r²SCAN+rVV10 predicts that rhombohedral double perovskite Ba2BiSbO6(10-14) on a cubic cadmium selenide (110) substrate has an interfacial work of separation of 0.839 J/m², a shortest film–substrate distance of 2.21 Å and an interface dipole (ID) of -1.26 eV.
r²SCAN with HSE06 band edges gives a film of zinc on silicon(001) an n-type Schottky barrier of 0.554 eV and a p-type Schottky barrier of 0.565 eV. Experiment gives Zn on Si a Schottky barrier for electrons of 0.75 eV ((111) face, n-type, polycrystalline contact, C-V) and a Schottky barrier for holes of 0.5 eV (p-type).
DFT (r2SCAN) predicts that IrRu/amorphous zirconia (remark: a learned potential made the glass; this method failed a lab check: effective work function on HfO₂) has an effective work function of the metal on the dielectric of 4.68 eV.
DFT (r2SCAN) gives the (110) surface of Zr3SiO8 [I-42m] a surface energy of 1.48 J/m².
r²SCAN+rVV10 gives tetragonal lanthanum oxybromide (001) on a cubic barium stannate (100) substrate an interfacial work of separation of 0.453 J/m², a shortest film–substrate distance of 2.90 Å and an interface dipole (ID) of -1.10 eV.
r²SCAN+rVV10 with HSE06 band edges predicts that a film of tetragonal CuBSe2(101) on t-HfO2(100) has a valence band offset of the film with respect to the substrate of 3.01 eV and a conduction band offset of the film with respect to the substrate of -0.951 eV.
r²SCAN+rVV10 with HSE06 band edges gives I4/mmm WSi2(001) on F-43m AlP(110) (remark: this method failed a lab check: a barrier's change between two metals on one substrate) an n-type Schottky barrier of 0.792 eV and a p-type Schottky barrier of 1.47 eV.
r²SCAN+rVV10 gives Fm-3m TiN(100) on C2/m Ga2O3(100) (remark: this method failed a lab check: work of separation) an interfacial work of separation of 2.24 J/m².